reconstructed bare β-Si₃N₄(0001), one impact of a neutral 50 eV Ar atom, θ_in = 0°, aimed 0.1 Å from the topmost atom, here N, along a line 0.10 Å from N in the top level and 1.47 Å from Si 0.6 Å below the top level, surface at 0 K, depth below the host's top atom, negative if above / r2SCAN molecular dynamics (remark: one trajectory, not a mean) / nearest-neighbor distance of the projectile at t = 0.8 fs: 3.37 angstrom / nearest-neighbor distance of the projectile at t = 5 fs: 2.72 angstrom / nearest-neighbor distance of the projectile at t = 9.2 fs: 2.09 angstrom / nearest-neighbor distance of the projectile at t = 13.5 fs: 1.56 angstrom / nearest-neighbor distance of the projectile at t = 19.1 fs: 1.27 angstrom / nearest-neighbor distance of the projectile at t = 27.4 fs: 1.93 angstrom